Computed values

| compound | symmetry | system | functional | specific surface energy [J/m2] |
|---|---|---|---|---|
| HgSb4Te7 | P-3m1 | (0001) surface | r2SCAN+rVV10 | 0.2 |
| Pd13Al2 | P-1 | (-211) surface | r²SCAN | 1.5 |
| Hf2NbIn | Cmcm | (110) surface | r2SCAN+rVV10 | 1.9 |
| Hf4Co2In3Ga2 (001) | P2/m | - | r²SCAN | 1.5 |
| LiGaS2 (lithium gallium disulfide) | Pna21 | (110) surface | r2SCAN+rVV10 | 0.7 |
| MgNi2Sn (221) | Fm-3m | no spin | r²SCAN | 1.3 |
| SrIr | Cmcm | (010) surface | r²SCAN | 0.5 |
| ThB12 (thorium dodecaboride) | Fm-3m | (100) surface | r²SCAN | 2.9 |